Computed values

* CsMgBi (P4/nmm), (100) surface, thickness t = 12.5 Å: HSE06 calculated band gap E_g 0.94 eV
* NbIr8 (I4/mmm), (110) surface, 11.6 Å film: TASK calculated band gap E_g 0.00 eV
* Sr₂CaI₆ (C2/m), 2D sheet, 2 layers thick: rVV10 calculated band gap E_g 3.66 eV
* MoRu₂Ni (Imm2), (100) surface, thickness t = 6.8 Å: HSE06 calculated band gap E_g 0.00 eV
* Mg₂HfO₄ (C2/m), (100) surface, thickness t = 15.8 Å: HSE06 calculated band gap E_g 5.58 eV
* Ru₃PtGeSi₃, thin (110)-oriented layer, ca. 11 Å thick, outermost silicon exchanged for gallium: PBEsol calculated band gap E_g 0.00 eV
* Pb₄CdTe₅ (C2/m), (100) surface, thickness t = 3.9 Å: r²SCAN calculated band gap E_g 0.19 eV
* Na₂CdSnS₄ (I4̄), (100) surface, thickness t = 16.1 Å: sX-LDA calculated band gap E_g 2.42 eV